Q: What does DFT-PBEsol give for MgNb6O16 (space group #2)?
A: The total magnetic moment per atom is 0.00 Bohr magnetons per atom.